First-principles data

Within r²SCAN+rVV10, V2Mo2O11 in #166 is found to have a conduction-band effective mass of 0.95 m₀. Within HSE06 hybrid DFT, C5H5ClCuN3O2 in #14 is found to have a computed bandgap of 1.87 eV.